Computed values

Task: estimate the r²SCAN result for the (100) surface of cubic Ni3Al7 [Im-3m, no. 229] (terminated by 2 Al over NiAl4 and, on the other side, terminated by NiAl4 over Ni4Al4).
Answer: mean surface energy 1.77 J/m² and mean tensile surface stress averaged over directions 1.4 N/m

Task: estimate the r²SCAN result for the (101) surface of tetragonal Sc4HfAg3 [P4/mmm, no. 123] (terminated by Ag over Sc and Ag and, on the other side, terminated by Sc over Ag).
Answer: mean surface energy 1.48 J/m² and mean tensile surface stress averaged over directions 1.4 N/m

Q: What does r²SCAN give for the (10-10) surface of trigonal Fe7Al2 [P-3m1, no. 164] (terminated by 3 Fe over Fe2Al and, on the other side, terminated by Fe2Al over Fe2Al)?
A: The mean surface energy is 2.49 J/m² and the mean tensile surface stress averaged over directions is 1.0 N/m.

Task: estimate the r2SCAN+rVV10 result for the (001) surface of RbIn3S5 [P2/m] (ending in half a plane of Rb over S).
Answer: mean surface energy 0.42 J/m², filled surface states above valence top 0.30 eV and mean tensile surface stress averaged over directions 0.3 N/m

Task: estimate the r2SCAN+rVV10 result for the (011) surface of orthorhombic BaAu2SiTe4 [I222, no. 23] (terminated by a half layer of Ba over Te).
Answer: mean surface energy 0.42 J/m² and mean tensile surface stress averaged over directions 0.2 N/m

Task: estimate the r²SCAN result for the (011) surface of Y6Mg5Bi [Immm] (ending in Bi over Y and, on the other side, ending in Y over Mg, Y, Mg, Y and Mg).
Answer: mean surface energy 1.05 J/m² and mean tensile surface stress averaged over directions 0.3 N/m

Task: estimate the r²SCAN result for the (100) surface of L12 MgAg3 (terminated by 2 Ag over MgAg and, on the other side, terminated by MgAg over 2 Ag).
Answer: mean surface energy 1.00 J/m² and mean tensile surface stress averaged over directions 1.1 N/m

Q: What does r2SCAN+rVV10 give for the (001) surface of monoclinic molybdenum ditelluride (terminated by Te over Te and Mo)?
A: The mean surface energy is 0.18 J/m², the cleavage energy is 22.7 meV/Å² and the mean tensile surface stress averaged over directions is 0.3 N/m.

Q: What does r²SCAN give for the (411) surface of Sr2DyCu2GaO7 [Ima2] (ending in Sr over Cu2O4 (out of Cu2O5) and Dy2O and, on the other side, ending in O over O (out of Cu2O5) and Sr)?
A: The mean surface energy is 1.13 J/m² and the mean tensile surface stress averaged over directions is 1.3 N/m.

Task: estimate the r²SCAN result for the (001) surface of tetragonal Hf3Ge2 [P4/mbm, no. 127] (terminated by 2 Hf over HfGe2 and, on the other side, terminated by HfGe2 over 2 Hf).
Answer: mean surface energy 2.41 J/m² and mean tensile surface stress averaged over directions 2.6 N/m

Q: What does r2SCAN+rVV10 give for the (103) surface of tetragonal BaZnBi2 [I4/mmm, no. 139] (terminated by Bi over Ba and, on the other side, terminated by Ba over Zn)?
A: The mean surface energy is 0.57 J/m² and the mean tensile surface stress averaged over directions is 0.4 N/m.

Task: estimate the r²SCAN result for the (111) surface of cubic Co2TaGa [Fm-3m, no. 225] (terminated by Ga over Co and, on the other side, terminated by Co over Ta).
Answer: mean surface energy 2.80 J/m² and mean tensile surface stress averaged over directions 1.4 N/m

Task: estimate the r²SCAN result for the (100) surface of monoclinic Cr4As3 [Cm, no. 8] (terminated by Cr over As, Cr and As).
Answer: mean surface energy 1.20 J/m² and mean tensile surface stress averaged over directions 0.8 N/m

Task: estimate the r²SCAN result for the (100) surface of B2 ScPt [Pm-3m, no. 221] (terminated by Sc over Pt and, on the other side, terminated by Pt over Sc).
Answer: mean surface energy 1.93 J/m² and mean tensile surface stress averaged over directions 0.5 N/m

Task: estimate the r²SCAN result for the (111) surface of cubic SrPtGe [P2_13, no. 198] (terminated by 3 Sr over 3 Pt and, on the other side, terminated by 3 Ge over Pt).
Answer: mean surface energy 1.11 J/m² and mean tensile surface stress averaged over directions 0.4 N/m

Q: What does r²SCAN give for the (110) surface of tetragonal Nb9Ni4Ge [I4/mcm, no. 140] (terminated by 2 Nb over Ni, 2 Nb and 2 Nb and, on the other side, terminated by 2 Nb over Ni2Ge2)?
A: The mean surface energy is 2.47 J/m² and the mean tensile surface stress averaged over directions is 2.7 N/m.